{"compound": "LaBiO2Se", "space_group": "I4mm", "system": "no spin", "method": "r²SCAN", "mass per unit volume [g cm⁻³]": 7.79, "atomization energy per atom [eV/atom]": 5.11}
{"compound": "BrGe₂La₂", "space_group": "R3̄m", "method": "r2SCAN+rVV10", "mass per unit volume [g cm⁻³]": 6.22, "energy above the convex hull of competing phases [meV/atom]": 176, "atomization energy per atom [eV/atom]": 4.78, "total DOS at the Fermi energy [per eV per atom]": 0.38}
{"compound": "Al₃Tc₂", "space_group": "P3̄m1", "method": "r²SCAN", "mass per unit volume [g cm⁻³]": 5.59, "total DOS at the Fermi energy [per eV per atom]": 0.80, "experiment": "density 6.022 g/cm³ (X-ray)"}
{"compound": "WAl3B8", "space_group": "Cmmm", "method": "r²SCAN", "mass per unit volume [g cm⁻³]": 5.70, "total DOS at the Fermi energy [per eV per atom]": 0.176}
{"compound": "BaSrCu4As4", "space_group": "P4mm", "method": "r²SCAN", "mass per unit volume [g cm⁻³]": 6.72, "energy above the convex hull of competing phases [meV/atom]": 12, "atomization energy per atom [eV/atom]": 3.69, "total DOS at the Fermi energy [per eV per atom]": 0.35}
{"compound": "Rb7Au5O2", "space_group": "Immm", "method": "r²SCAN", "mass per unit volume [g cm⁻³]": 6.10, "energy above the convex hull of competing phases [meV/atom]": 4, "atomization energy per atom [eV/atom]": 2.67}
{"compound": "γ-TiCu", "space_group": "P4/nmm", "method": "r²SCAN", "mass per unit volume [g cm⁻³]": 6.56, "energy above the convex hull of competing phases [meV/atom]": -10, "atomization energy per atom [eV/atom]": 4.43, "total DOS at the Fermi energy [per eV per atom]": 0.58, "experiment": "TiCu (amorphous): density 6.25 g/cm³"}
{"compound": "Mo6RuAs", "space_group": "Pm-3", "method": "r²SCAN", "mass per unit volume [g cm⁻³]": 10.31, "energy above the convex hull of competing phases [meV/atom]": 85, "atomization energy per atom [eV/atom]": 5.38, "total DOS at the Fermi energy [per eV per atom]": 0.58}